Calculated properties

La2WN4 (space group No. 70) was studied in PET-MAD-S 1.6+D3(BJ) (machine-learned potential), where its modulus of rigidity (Hill average) equals 36.22 GPa, its Young's modulus (Voigt–Reuss–Hill average) equals 99.15 GPa, its Poisson's ratio (Hill) equals 0.368, its polycrystalline longitudinal elastic wave velocity vl equals 4.878 km s⁻¹, its transverse sound velocity vt of the polycrystalline aggregate equals 2.226 km s⁻¹ and its Debye temperature from elastic constants equals 291.7 K.
GaAlPBi (space group Pmm2) was studied in r²SCAN, where its modulus of rigidity (Hill average) equals 35.95 GPa, its Young's modulus (Voigt–Reuss–Hill average) equals 90.18 GPa, its Poisson's ratio (Hill) equals 0.254, its polycrystalline longitudinal elastic wave velocity vl equals 4.473 km s⁻¹, its transverse sound velocity vt of the polycrystalline aggregate equals 2.567 km s⁻¹ and its Debye temperature from elastic constants equals 288.0 K.
Within PET-OMAD-S (machine-learned potential), LaYAl2In2 (space group No. 164) is found to have a modulus of rigidity (Hill average) of 37.78 GPa, a Young's modulus (Voigt–Reuss–Hill average) of 93.60 GPa, a C11 of 127.9 GPa, a C12 of 42.97 GPa, a C13 of 43.56 GPa and a C33 of 60.04 GPa.
Within PET-OMat-S (machine-learned potential), SrAgAl6 (space group No. 123) is found to have a modulus of rigidity (Hill average) of 25.43 GPa, a Young's modulus (Voigt–Reuss–Hill average) of 66.62 GPa, a C11 of 90.84 GPa, a C12 of 26.95 GPa, a C13 of 49.17 GPa and a C33 of 103.2 GPa.
Within MACE-MPA-0 (machine-learned potential), Hf4CoPd (space group No. 123) is found to have a modulus of rigidity (Hill average) of 53.32 GPa, a Young's modulus (Voigt–Reuss–Hill average) of 140.6 GPa, a C11 of 204.5 GPa, a C12 of 70.05 GPa, a C13 of 106.9 GPa and a C33 of 187.8 GPa.
Within PET-OMAD-S (machine-learned potential), Pb3ZnSTe3 (space group No. 160) is found to have a modulus of rigidity (Hill average) of 13.05 GPa, a Young's modulus (Voigt–Reuss–Hill average) of 35.83 GPa, a C11 of 57.33 GPa, a C12 of 42.53 GPa, a C13 of 38.07 GPa and a C33 of 70.62 GPa.
Within GGA-PBEsol, AgCuGa2O4 (space group No. 187) is found to have a modulus of rigidity (Hill average) of 54.05 GPa, a Young's modulus (Voigt–Reuss–Hill average) of 145.9 GPa, a C11 of 245.1 GPa, a C12 of 88.76 GPa and a C13 of 94.39 GPa.
CsKPH (space group No. 156) was studied in MACE-MPA-0 (machine-learned potential), where its modulus of rigidity (Hill average) equals 2.54 GPa, its Young's modulus (Voigt–Reuss–Hill average) equals 7.07 GPa, its C11 equals 21.65 GPa, its C12 equals 13.41 GPa, its C13 equals 6.27 GPa and its C33 equals 11.18 GPa.